Within rev-vdW-DF2, a sheet of FeCl3 (P312) (1 layer) is found to have a net magnetic moment μ of 1.2 μB/atom.
Mg6P3As (No. 166) was studied in DFT-PBEsol, where its a-axis lattice constant equals 8.585 Å, its c equals 10.28 Å, its density ρ equals 2.381 g/cm3, its mean NN distance equals 2.593 Å and its average distance from P to its 6 nearest neighbors equals 2.593 Å.
Within DFT-r2SCAN, ZrTiO4 (No. 88) (remark: doubtful: the cell and its end members may not have kept one structure) is found to have a formation energy referenced to the P42/nmc phases of ZrO2 and TiO2 of -61.41 meV atom⁻¹.
Within DFT-PBEsol, a neutral Cs vacancy in CsKH2F4 (No. 97) (-1.5% biaxial (001) strain, 32-atom supercell, elemental reference states) is found to have a defect formation enthalpy ΔH_f of 6.5 eV.
Ta4NbWCN5 (No. 6) was studied in DFT-r2SCAN (remark: doubtful: it includes the strain energy of another functional's geometry), where its formation energy referenced to the Pm phases of Ta4Nb2CN5 and Ta4W2CN5 equals -41.76 meV atom⁻¹.
Within MACE-MPA-0 (machine-learned potential), MnRhP4 (No. 10) is found to have a bulk modulus of 173 GPa.
orthorhombic ZnSiN2 was studied in HSE06@PBE, where its calculated smallest valence-to-conduction band gap at the same k-point equals 5.216 eV.
A Fe atom occupying a Ga lattice site in GaAlAsSb (No. 25) (x_Fe = 25%) was studied in DFT-r2SCAN (remark: doubtful: the moment doesn't fit the electron count, so bands are partly filled on this k-mesh), where its calculated E_gap (HOMO-LUMO) equals 0.000 eV.
Within PBE+D3(BJ), a Si atom occupying a Ga lattice site (site 4 of 4) in Ga4TeSe3 (No. 156) (x_Si = 6.25%) is found to have an a-axis lattice constant of 3.865 Å, a c of 15.98 Å, a ⟨d⟩ from the doped site to its 4 NNs of 2.400 Å and a relative variation of the volume per atom of -0.366 %.
The (100) surface of MgTaNbO6 (P42nm) (9.5 Å film) was studied in DFT-PBEsol, where its electron affinity χ equals 5.4 eV.
A neutral N vacancy (site 2 of 3) in In2Ga3N5 (No. 5) (30-atom supercell, referenced to the pure elements) was studied in MACE-MPA-0 (machine-learned potential), where its defect formation enthalpy ΔH_f equals 2.0 eV.
Within DFT-PBEsol, Cd4STe3 (No. 6) is found to have an a-axis lattice constant of 7.312 Å, a b-axis lattice constant of 4.462 Å, a c of 7.739 Å, a density ρ of 5.686 g/cm3, a mean NN distance of 2.666 Å and an average distance from S to its 4 nearest neighbors of 2.574 Å.
A neutral O interstitial in MgInAlO4 (Imma) (28-atom cell) was studied in HSE06@PBE, where its calculated largest gap near E_F equals 4.368 eV and its calculated E_gap (HOMO-LUMO) equals 4.368 eV.
Within HSE06@PBE, Cd2SeTe (No. 115) is found to have a calculated largest gap near E_F of 1.274 eV and a calculated E_gap (HOMO-LUMO) of 1.274 eV.
Within DFT-PBE, GaAl5Sb5As (No. 6) (remark: doubtful: it includes the strain energy of another functional's geometry) is found to have an E_form of -0.2 eV per atom.
Within PBE0@PBE, MoSeTe (No. 164) is found to have a calculated band gap of 1.5 eV.
SnPbSi2Ge4 (No. 82) was studied in DFT-r2SCAN, where its formation energy referenced to the I-42m phases of SnSi3Ge4 and SnPb3Ge4 equals 8.726 meV atom⁻¹.
Within DFT-PBE, a neutral Zr vacancy in HfZrMo4 (No. 216) (supercell of 24 atoms) is found to have a near-Fermi-level density of states (DOS, window half-width ≈ 0.4 eV) of 0.787 states/eV per atom.
A 2D sheet of In2TeS was studied in HSE06@PBE (remark: doubtful), where its VBM depth below vacuum equals 6.1 eV.
A substitutional Ru dopant in fcc Pd (sublattice concentration 1/27) was studied in DFT-PBEsol, where its a-axis lattice constant equals 3.873 Å, its ⟨d⟩ from the doped site to its 12 NNs equals 2.716 Å and its relative variation of the volume per atom equals -0.288 %.
Within DFT (LDA), a neutral As vacancy (site 2 of 2) in TiP-type ZrAs (No. 194) (supercell of 32 atoms) is found to have a near-Fermi-level density of states (DOS, window half-width ≈ 0.4 eV) of 0.423 states/eV per atom.
Within DFT-PBE, TaNbC2 (No. 166) is found to have a volume per atom of 11 Å³/atom.
A neutral Te vacancy in α-GeTe (R3m) (under +1.6% of biaxial strain in the (0001) plane, 32-atom cell, Ge-rich) was studied in SevenNet-0 (machine-learned potential), where its defect formation enthalpy ΔH_f equals 1.7 eV.
A sheet of Hf2Sn2Te3SSe4 was studied in DFT-PBE, where its mean NN distance equals 2.712 Å, its out-of-plane distance between the outermost atoms equals 3.423 Å, its a-axis lattice constant equals 7.620 Å, its b-axis lattice constant equals 13.93 Å, its average distance from S to its 3 nearest neighbors equals 2.602 Å and its average distance from Te to its 3 nearest neighbors equals 2.958 Å.
Within DFT-PBE, a Cl atom occupying a S lattice site (site 2 of 3) in Sn2S3Se (No. 44) (sublattice concentration 1/12) (remark: doubtful: it includes the strain energy of another functional's geometry) is found to have a substitutional energy of -0.7 eV.
Within DFT (LDA), S substituting for P in MgCdPI (P3m1) (under -1% of biaxial strain in the (0001) plane (on the ordered crystal's own axes), 1 in 9) is found to have a calculated largest gap near E_F of 0.452 eV and a calculated E_gap (HOMO-LUMO) of 0.000 eV.
A 2D sheet of WTeS (No. 12) (2 monolayers) was studied in DFT-HSE06, where its VBM depth below vacuum equals 5.0 eV.
Cu3AgI4 (P-43m) was studied in DFT-PBE, where its volume per atom equals 30 Å³/atom.
Within DFT-r2SCAN, a Sb atom occupying a Se lattice site in Mg2SSe (No. 156) (sublattice concentration 1/9) is found to have a net spin magnetisation per cell of 1 Bohr magnetons and a largest single-site spin moment (m_max) of 0.287 Bohr magnetons.
MnP-type CrP(001) (No. 62) (5.9 Å slab) was studied in DFT-r2SCAN (remark: doubtful), where its near-Fermi-level density of states (DOS, window half-width ≈ 0.2 eV) equals 1.184 states/eV per atom.
Within PET-OMAD-S (machine-learned potential), KNa3In4Te8 (No. 89) is found to have a bulk modulus of 21 GPa.
Within DFT-PBE, anti-CdI2-type Ti2O(10-10) (No. 164) (7.7 Å slab) is found to have a surface formation energy of 2.6 J m⁻².